First-principles data

PBE gives Cu3TaSe4 (space group P-43m) a softest optical mode frequency at q = 0 (negative if unstable) of 71.35 cm^-1.

GW (G₀W₀@PBEsol) gives GeTiO$_{3}$ (space group Amm2) a theoretical min. direct gap of 4.002 eV.

LAK gives 6H-SiC (space group P6$_{3}$mc) (remark: doubtful: it includes the strain energy of another functional's geometry) a relative energy E$_{rel}$ (reference: P$\bar{6}$m2 structure) of -477.3 meV/atom.

revTPSS predicts that ZrTiGe2 (space group R-3m) (-0.8% uniaxial strain along [0001]) (remark: doubtful) has a ⟨v$_{F}$⟩ of 3.935 10⁵ m/s.